{"formula": "B2NP", "sg": "P-4m2", "xc": "DFT (LDA)", "remark": "doubtful: it includes the strain energy of another functional's geometry", "enthalpy of formation [eV/atom]": -0.49}
{"formula": "intermetallic ScRuGa", "sg": "P-62m", "xc": "DFT-PBEsol", "enthalpy of formation [eV/atom]": -0.61}